First-principles data

At the r²SCAN+rVV10 level, orthorhombic SSe3SnZr [Pmn21] shows an average partial charge on zirconium by Bader partitioning of 2.12 e, an average partial charge on tin by Bader partitioning of 1.40 e, an average partial charge on selenium by Bader partitioning of -0.82 e and an average partial charge on sulfur by Bader partitioning of -1.07 e. At the DFT (r2SCAN) level, monoclinic lanthanum gold silicide (LaAu3Si2) [C2/m] shows an average partial charge on lanthanum by Bader partitioning of 1.64 e, an average partial charge on gold by Bader partitioning of -0.74 e and an average partial charge on silicon by Bader partitioning of 0.29 e. According to DFT (r2SCAN), Pd2Pt5Ag [Pbam] has an average partial charge on palladium by Bader partitioning of 0.14 e, an average partial charge on platinum by Bader partitioning of -0.11 e and an average partial charge on silver by Bader partitioning of 0.27 e. According to DFT (r2SCAN), MgPd2Pt4 [C2/m] has an average partial charge on magnesium by Bader partitioning of 1.64 e, an average partial charge on palladium by Bader partitioning of -0.24 e and an average partial charge on platinum by Bader partitioning of -0.29 e. At the DFT (r2SCAN) level, Cs2KAgF6 [Fm-3m] shows an average partial charge on cesium by Bader partitioning of 0.93 e, an average partial charge on potassium by Bader partitioning of 0.89 e, an average partial charge on silver by Bader partitioning of 1.56 e and an average partial charge on fluorine by Bader partitioning of -0.72 e. According to DFT (r2SCAN), orthorhombic Cu-Al-Sn compound Cu6AlSn [Pmm2] has an average partial charge on copper by Bader partitioning of -0.29 e, an average partial charge on aluminum by Bader partitioning of 1.46 e and an average partial charge on tin by Bader partitioning of 0.29 e. According to r²SCAN+rVV10, C36H30N4 [P-1] has an average partial charge on carbon by Bader partitioning of 0.11 e, an average partial charge on hydrogen by Bader partitioning of 0.04 e and an average partial charge on nitrogen by Bader partitioning of -1.22 e. At the DFT (r2SCAN) level, tetragonal Ba-Au-In-Sn compound BaAuInSn2 [I4mm] shows an average partial charge on barium by Bader partitioning of 1.30 e, an average partial charge on gold by Bader partitioning of -1.06 e, an average partial charge on indium by Bader partitioning of -0.05 e and an average partial charge on tin by Bader partitioning of -0.09 e. According to r²SCAN+rVV10, Y3SbSe6 [Cmc21] has an average partial charge on yttrium by Bader partitioning of 1.97 e, an average partial charge on antimony by Bader partitioning of 1.00 e and an average partial charge on selenium by Bader partitioning of -1.15 e. At the DFT (r2SCAN) level, tetragonal magnesium hafnium rhodium boride (Mg2HfRh5B2) [P4/mbm] shows an average partial charge on magnesium by Bader partitioning of 1.64 e, an average partial charge on hafnium by Bader partitioning of 1.57 e, an average partial charge on rhodium by Bader partitioning of -0.95 e and an average partial charge on boron by Bader partitioning of -0.05 e. At the DFT (r2SCAN) level, tetragonal Ca-Ni-Sn compound CaNi2Sn2 [I4/mmm] shows an average partial charge on calcium by Bader partitioning of 1.43 e, an average partial charge on nickel by Bader partitioning of -0.45 e and an average partial charge on tin by Bader partitioning of -0.27 e. At the DFT (r2SCAN) level, cubic ytterbium palladium antimonide (YbPdSb) [F-43m] shows an average partial charge on ytterbium by Bader partitioning of 1.53 e, an average partial charge on palladium by Bader partitioning of -0.94 e and an average partial charge on antimony by Bader partitioning of -0.60 e. According to r²SCAN+rVV10, monoclinic lithium thallium europium chloride (LiTl2EuCl6) [P21/c] has an average partial charge on lithium by Bader partitioning of 0.92 e, an average partial charge on thallium by Bader partitioning of 0.78 e, an average partial charge on europium by Bader partitioning of 1.97 e and an average partial charge on chlorine by Bader partitioning of -0.74 e. At the DFT (r2SCAN) level, tetragonal strontium lanthanum ruthenium silicide (SrLaRu2Si2) [P4mm] shows an average partial charge on strontium by Bader partitioning of 1.28 e, an average partial charge on lanthanum by Bader partitioning of 1.25 e, an average partial charge on ruthenium by Bader partitioning of -0.99 e and an average partial charge on silicon by Bader partitioning of -0.27 e. At the r²SCAN+rVV10 level, monoclinic thallium mercury palladium chloride (Tl2Hg2PdCl8) [C2/m] shows an average partial charge on thallium by Bader partitioning of 0.78 e, an average partial charge on mercury by Bader partitioning of 0.90 e, an average partial charge on palladium by Bader partitioning of 0.67 e and an average partial charge on chlorine by Bader partitioning of -0.50 e. At the DFT (r2SCAN) level, orthorhombic Mg-Zn-Bi compound Mg6ZnBi [Amm2] shows an average partial charge on magnesium by Bader partitioning of 1.13 e, an average partial charge on zinc by Bader partitioning of -2.22 e and an average partial charge on bismuth by Bader partitioning of -2.36 e. At the r²SCAN+rVV10 level, triclinic C6H15ClN4O2 [P1] shows an average partial charge on carbon by Bader partitioning of 0.72 e, an average partial charge on hydrogen by Bader partitioning of 0.28 e, an average partial charge on oxygen by Bader partitioning of -1.29 e, an average partial charge on nitrogen by Bader partitioning of -1.28 e and an average partial charge on chlorine by Bader partitioning of -0.77 e. According to r²SCAN+rVV10, orthorhombic barium silver telluride (Ba4AgTe3) [Pmmm] has an average partial charge on silver by Bader partitioning of -1.08 e, an average partial charge on barium by Bader partitioning of 1.35 e and an average partial charge on tellurium by Bader partitioning of -1.44 e. At the DFT (r2SCAN) level, Pd5AuSe8 [F-43m] shows an average partial charge on palladium by Bader partitioning of 0.27 e, an average partial charge on gold by Bader partitioning of 0.04 e and an average partial charge on selenium by Bader partitioning of -0.17 e. According to DFT (r2SCAN), ThVO4F [C2/m] has an average partial charge on thorium by Bader partitioning of 2.94 e, an average partial charge on vanadium by Bader partitioning of 2.30 e, an average partial charge on oxygen by Bader partitioning of -1.11 e and an average partial charge on fluorine by Bader partitioning of -0.78 e. According to DFT (r2SCAN), trigonal lanthanum rhodium selenide (LaRhSe) [P3m1] has an average partial charge on lanthanum by Bader partitioning of 1.59 e, an average partial charge on rhodium by Bader partitioning of -0.70 e and an average partial charge on selenium by Bader partitioning of -0.89 e. At the DFT (r2SCAN) level, Zr3Ag [Pm-3n] shows an average partial charge on zirconium by Bader partitioning of 0.61 e and an average partial charge on silver by Bader partitioning of -1.83 e. At the r²SCAN+rVV10 level, zinc-blende MgTe shows an average partial charge on magnesium by Bader partitioning of 1.61 e and an average partial charge on tellurium by Bader partitioning of -1.61 e. At the r²SCAN+U level, Cr4OF11 [P1] shows an average partial charge on chromium by Bader partitioning of 2.12 e, an average partial charge on oxygen by Bader partitioning of -0.80 e and an average partial charge on fluorine by Bader partitioning of -0.70 e. At the DFT (r2SCAN) level, tetragonal terbium manganese silicide (Tb2Mn3Si5) [P4/mnc] shows an average partial charge on terbium by Bader partitioning of 1.49 e, an average partial charge on manganese by Bader partitioning of 0.15 e and an average partial charge on silicon by Bader partitioning of -0.68 e. At the DFT (r2SCAN) level, tetragonal La-Sc-Zr-Ir compound LaScZrIr2 [I-4m2] shows an average partial charge on lanthanum by Bader partitioning of 1.50 e, an average partial charge on scandium by Bader partitioning of 1.46 e, an average partial charge on zirconium by Bader partitioning of 1.37 e and an average partial charge on iridium by Bader partitioning of -2.17 e. According to DFT (r2SCAN), tetragonal La-Zr-Zn compound La3ZrZn4 [P4/mmm] has an average partial charge on lanthanum by Bader partitioning of 1.08 e, an average partial charge on zirconium by Bader partitioning of 1.07 e and an average partial charge on zinc by Bader partitioning of -1.08 e. At the DFT (r2SCAN) level, Cu2PSe4 [I-42m] shows an average partial charge on copper by Bader partitioning of 0.47 e, an average partial charge on phosphorus by Bader partitioning of 0.47 e and an average partial charge on selenium by Bader partitioning of -0.35 e. At the DFT (r2SCAN) level, cubic Ta-Mn-Al compound TaMn4Al [F-43m] shows an average partial charge on tantalum by Bader partitioning of 0.69 e, an average partial charge on manganese by Bader partitioning of -0.42 e and an average partial charge on aluminum by Bader partitioning of 0.98 e. According to DFT (r2SCAN), rhombohedral scandium silver carbide (Sc3AgC) [R-3c] has an average partial charge on scandium by Bader partitioning of 1.56 e, an average partial charge on silver by Bader partitioning of -2.31 e and an average partial charge on carbon by Bader partitioning of -2.39 e. At the r²SCAN+rVV10 level, monoclinic BaBr8Ca2Ge [P2/m] shows an average partial charge on barium by Bader partitioning of 1.57 e, an average partial charge on calcium by Bader partitioning of 1.58 e, an average partial charge on germanium by Bader partitioning of 1.06 e and an average partial charge on bromine by Bader partitioning of -0.72 e. According to DFT (r2SCAN), orthorhombic Sc-Ir-Al compound Sc2Ir3Al [Cmmm] has an average partial charge on scandium by Bader partitioning of 1.63 e, an average partial charge on iridium by Bader partitioning of -1.78 e and an average partial charge on aluminum by Bader partitioning of 2.10 e.